Calculated properties

According to DFT (r2SCAN), NaTeO2Cl (space group P21/m) has a nearest neighbours (Te–O) of 1.82 Å, a nearest neighbours (Na–O) of 2.39 Å and a nearest neighbours (Na–Cl) of 2.75 Å.
At the DFT (r2SCAN) level, Mn4ZnC2P (space group P-6m2, no. 187) shows a nearest neighbours (Mn–C) of 1.93 Å, a nearest neighbours (Mn–P) of 2.35 Å and a nearest neighbours (Mn–Zn) of 2.70 Å.
According to r2SCAN+U, K2NaCeCl6 (space group P21/c, no. 14) has a nearest neighbours (Ce–Cl) of 2.76 Å, a nearest neighbours (Na–Cl) of 2.79 Å and a nearest neighbours (K–Cl) of 3.14 Å.
According to DFT (r2SCAN), Ag3HfF8 (space group Pm-3m) has a nearest neighbours (Hf–F) of 2.13 Å and a nearest neighbours (Ag–F) of 2.44 Å.
According to r2SCAN+rVV10, C32H40Cl4N2Pd (space group P-1, no. 2) has a nearest neighbours (H–C) of 1.08 Å, a nearest neighbours (C–C) of 1.39 Å, a nearest neighbours (N–C) of 1.49 Å and a nearest neighbours (Pd–Cl) of 2.32 Å.
According to r2SCAN+rVV10, PbCdI4 (space group C2/m, no. 12) has a nearest neighbours (Cd–I) of 3.00 Å and a nearest neighbours (Pb–I) of 3.21 Å.
At the r2SCAN+rVV10 level, BaBS3 (space group P1, no. 1) shows a nearest neighbours (B–S) of 1.77 Å, a nearest neighbours (S–S) of 2.08 Å and a nearest neighbours (Ba–S) of 3.05 Å.
According to DFT (r2SCAN), Zr3Pt (space group Pm-3n, no. 223) has a nearest neighbours (Zr–Zr) of 2.72 Å and a nearest neighbours (Zr–Pt) of 3.04 Å.